When an O atom (neighbours In at 2.08 Å (which has 5 O), In at 2.13 Å (6 O), In at 2.27 Å (6 O), In at 2.47 Å (7 O)) in amorphous In-Ga oxide (In:Ga = 2:1) (defect-free, quenched sample 8) is calculated with r²SCAN (remark: not checked against measurements; a learned potential made the glass), the O 1s binding energy shift in the initial-state approximation, relative to the O mean in the pristine film is 0.13 eV.

We ran r²SCAN on an O atom (bonded to 1 In, 2 Ga and 1 Zn; 3.89 Å from the defect) at an O vacancy (charge +2; the missing O was bonded to 2 Ga and 2 Zn; nearest metals Ga at 2.1 Å, Zn at 2.2 Å, Zn at 2.5 Å, Ga at 2.6 Å and Ga at 3.4 Å) in amorphous In-Ga-Zn oxide (In:Ga:Zn = 1:2:1) (remark: not checked against measurements; a learned potential made the glass; without the cell's charged background, about 0.2 eV higher per unit of positive charge; with the core hole its sign may differ) and found that its O 1s binding energy shift in the initial-state approximation, relative to the O mean in the pristine film is 0.66 eV and its O 1s binding energy shift without final-state effects, relative to the same atom in the absence of the defect is 0.14 eV.

We ran r²SCAN on an O atom (bonded to 4 Zn; 2.88 Å from the defect) at an O vacancy holding one H (charge -1; as H on metal; the missing O was bonded to 5 Zn; nearest metals Zn at 2.0 Å, Zn at 2.0 Å, Zn at 2.2 Å, Zn at 2.4 Å and Zn at 2.5 Å) in amorphous Ga-Zn mixed oxide with a molar Ga-to-Zn ratio of 1:5 (remark: not checked against measurements; a learned potential made the glass; it may ionize in a larger cell; metals trap two of the electrons, and in HSE06 such forms are almost never as stable as charge +1; without the cell's charged background, about 0.2 eV higher per unit of positive charge; with the core hole its sign may differ) and found that its O 1s binding energy shift in the initial-state approximation, relative to the O mean in the pristine film is 0.04 eV and its O 1s binding energy shift without final-state effects, relative to the same atom in the absence of the defect is -0.12 eV.

When an O atom (of a hydroxyl; neighbours Zn at 2.04 Å (which has 4 O), Ga at 2.13 Å (6 O), In at 2.47 Å (5 O); H at 0.971 Å; 0.97 Å from the defect) at interstitial H (charge -1; as a hydroxyl; nearest metals Zn at 2.4 Å, Ga at 2.4 Å, In at 2.7 Å, Zn at 2.8 Å and Zn at 2.8 Å) in non-crystalline In–Ga–Zn oxide with [In]:[Ga]:[Zn] = 1:3:2 is calculated with r²SCAN (remark: not checked against measurements; a learned potential made the glass; metals trap two of the electrons, and in HSE06 such forms are almost never as stable as charge +1; without the cell's charged background, about 0.2 eV higher per unit of positive charge; with the core hole its sign may differ), the O 1s binding energy shift in the initial-state approximation, relative to the O mean in the pristine film is 0.68 eV and the O 1s binding energy shift without final-state effects, relative to the same atom in the absence of the defect is 0.76 eV.